Simulation summary

Q: What does SevenNet-l3i5 (machine-learned potential) give for AgInTe$_{2}$ in P$\bar{4}$m2 (shear strain of +1.2% between the [001] and [110] directions)?
A: The strain energy is 0.225 meV per atom and the shear stress component is 0.171 GPa.

Q: What does DFT (PBE) give for ordered W$_{0.5}$Mo$_{0.5}$ in Cmmm (ε$_{biax}$ = +1% in the (001) plane)?
A: The strain energy is 4.402 meV per atom and the direction-averaged in-plane stress σ$_{ip}$ (positive for tension) is 4.371 GPa.

Task: estimate the DFT-LDA result for tetragonal perovskite BaTiO$_{3}$ (biaxially strained by +1.6% in the (110) plane, cell otherwise fixed).
Answer: strain energy 7.066 meV per atom and direction-averaged in-plane stress σ$_{ip}$ (positive for tension) 5.453 GPa

Q: What does MACE-MPA-0 (machine-learned potential) give for B2 NiAl in Pm$\bar{3}$m (+3.6% strain along [001], no Poisson relaxation)?
A: The strain energy is 9.192 meV per atom and the uniaxial normal stress (compression negative) is 6.434 GPa.

Q: What does rev-vdW-DF2 give for MgGeTe$_{3}$ in Pm (ε$_{biax}$ = -2.4% in the (001) plane)?
A: The strain energy is 6.096 meV per atom and the direction-averaged in-plane stress σ$_{ip}$ (positive for tension) is -1.396 GPa.

Task: estimate the SevenNet-0 (machine-learned potential) result for A15 Ta3Au in Pm-3n (+3% biaxial strain in the (110) plane, other dimensions held).
Answer: strain energy 41.36 meV per atom and direction-averaged in-plane stress σ$_{ip}$ (positive for tension) 11.38 GPa

Task: estimate the PET-MAD-S 1.6 (machine-learned potential) result for Zr$_{3}$Cu$_{4}$Ge$_{2}$ in P$\bar{6}$2m (-1% [1$\bar{1}$00] uniaxial strain).
Answer: strain energy 0.755 meV per atom and uniaxial normal stress (compression negative) -1.504 GPa

Q: What does DFT (PBE) give for Ga3AsSb2 in Imm2 (+1% uniaxial strain along [010])?
A: The strain energy is 0.696 meV per atom and the uniaxial normal stress (compression negative) is 0.810 GPa.